Compound	Space group	Case	Method	Remark	Result
GaAlAs2	P3m1	P3m1 order with 17% unlike pairs	HSEsol	doubtful: it includes the strain energy of another functional's geometry	energy measured from that of the P3m1 ordering with an unlike-pair fraction of 33% -0.851 meV atom⁻¹
orthorhombic Li6Cl5I	Cmmm	-	PET-OMat-S (machine-learned potential)	-	lowest zone-centre optic mode frequency (negative when imaginary) -100.4 cm-1
triclinic SnCdSiGeO7	P1	uniaxial strain ∥ [010]: +2.4%	PBEsol	-	calculated bandgap energy 2.22 eV
cubic SrBaRu2O6 (strontium barium ruthenium oxide)	Fm-3m	-	PET-OMat-S (machine-learned potential)	-	shear modulus (VRH average) 67.23 GPa; modulus of elasticity (Hill average) 175.9 GPa; elastic stiffness c11 238.6 GPa; elastic stiffness c12 110.0 GPa; elastic stiffness c44 69.24 GPa; ν_VRH 0.308
rhombohedral Zn2Sn2C3 (zinc tin carbide)	R3m	-	PBEsol	-	formation energy 0.88 eV/atom
rhombohedral Ga4PAsSb2	R3m	at the lattice parameters of Al4PAsSb2	PBE	-	density of states within about 0.2 eV of the Fermi energy 0.042 states/eV per atom
TiO2-II	-	-1.5% (010) biaxial strain	PET-MAD-S 1.6 (machine-learned potential)	-	strain energy 5.054 meV atom⁻¹; average in-plane normal stress (+ tensile, − compressive) -5.384 GPa
orthorhombic intermetallic Ag5CdAl2	Pmm2	-	PBEsol	-	density of states within about 0.2 eV of the Fermi energy 0.255 states/eV per atom